LAK on r2SCAN geometries run on a-InGaZnO4 (cooling rate 270 K/ps), O atom (bonded to 2 In and 1 Ga at 1.80 to 2.17 Å), defect-free, melt-quenched sample 2 (remark: such values missed their lab check; a learned potential made the glass) finished: oxygen-17 quadrupolar coupling C_Q = 4.34 MHz
DFT-r2SCAN run on amorphous phase of In-Ga-Zn-O with 3:1:2 cation stoichiometry, O atom (bonded to 2 In and 2 Zn at 1.98 to 2.17 Å), defect-free, melt-quenched sample 2 (remark: such values missed their lab check; a learned potential made the glass; the sign means little, as η is near 1) finished: oxygen-17 quadrupolar coupling C_Q = 3.14 MHz, EFG asymmetry parameter η = 0.91